Calculated properties

[r2SCAN+D4] CuInAl4O8 (No. 216), V_Al^{×} center, vs. pure elements, 28 atoms/cell: ΔEf = 7.74 eV
[optB88-vdW] AgInSn2 (No. 123), (110) surface, 4.7 Å thick (remark: doubtful: it includes the strain energy of another functional's geometry): surface formation energy = 0.45 J/m²
[HSE06] MgYSc4Se8 (No. 160), Cl_Se center (next to 1 Mg and 3 Sc), substituted fraction x = 1/16: electronic density of states near the Fermi level (within about 0.4 eV) = 0.313 states/eV per atom
[TM] Pu2O2S (P-3m1), neutral H interstitial, 30-atom cell: net μ_spin per cell = 59 μB, largest atomic spin magnetic moment = 4.886 μB
[HSE06] ThS2 (No. 225), (110) surface, 11.7 Å thick: IP = 5.23 eV
[SOGGA] MgScCu2 (Fm-3m), Sn substituting for Mg, 1 in 8: electronic density of states near the Fermi level (within about 0.4 eV) = 0.566 states/eV per atom
[PET-OMat-S (machine-learned potential)] Al3Ga5P4As4 (No. 2) (remark: doubtful: the cell and its end members may not have kept one structure): energy of mixing ΔE_mix (reference states: Al2PAs and Ga2PAs, both in space group C2/m) = 7.833 meV atom⁻¹
[PBEsol] NbW3 (No. 71): shear sound speed (polycrystalline) = 2.796 km s⁻¹, elastic-constant Debye temperature TD = 368.7 K